Simulation summary

the gas-phase dissociation MnMe(CO)2 → Mn(CO)2 + CH3 was studied in B2GP-PLYP-D3(BJ)//ωB97X-D3(BJ) (remark: not checked against measurements; spin-contaminated), where its bond dissociation energy at 0 K equals 1.77 eV.
Within ωB97M-V//ωB97X-D3(BJ), the unimolecular gas-phase decomposition of SeO(OH)<sub>2</sub> to SeO(OH) + OH (remark: not checked against measurements) is found to have a bond dissociation energy at 0 K of 2.84 eV.